Calculated properties

According to HSE06, the Hf–N complex (Hf$_{Al}$–N$_{O}$) in theta-Al$_{2}$O$_{3}$ (charge -1, spin 1/2, on the Al site with 6 O at a mean 1.93 Å and the O site with 4 Al at a mean 1.93 Å, about Cs symmetry, nucleus: O with 3 Al at 1.77 to 1.86 Å, 3.4 Å from the atom with the most spin) has a ¹⁷O A-tensor eigenvalue of smallest magnitude of -31.8 MHz, a principal component of A(¹⁷O) with the second-largest magnitude of -31.9 MHz, a ¹⁷O A-tensor eigenvalue of largest magnitude of -42.2 MHz and a core-polarization contribution to the ¹⁷O isotropic hyperfine coupling constant of 2.07 MHz. According to HSE06, an Ir interstitial (Ir$_{i}$) in baddeleyite-type HfO$_{2}$ (charge 0, spin 1/2, about C1 symmetry, nucleus: O with 3 Hf at 2.05 to 2.18 Å and 1 Ir at 2.47 Å, 2.47 Å from the atom with the most spin) (remark: this charge is never the stable one) has a ¹⁷O A-tensor eigenvalue of smallest magnitude of -49.4 MHz, a principal component of A(¹⁷O) with the second-largest magnitude of -49.6 MHz, a ¹⁷O A-tensor eigenvalue of largest magnitude of -116 MHz and a core-polarization contribution to the ¹⁷O isotropic hyperfine coupling constant of 18.3 MHz.